Simulation summary

r²SCAN gives Cu2 Fe1 Pd9 (space group P4/mmm) a calculated bandgap energy of 0.00 eV.
r²SCAN+rVV10 predicts that Mg1 Se4 Sn1 Sr1 (space group Fdd2) has a calculated bandgap energy of 2.40 eV. In experiments on Mg1 Se4 Sn1 Sr1 (orthorhombic), the band gap is 1.8 eV.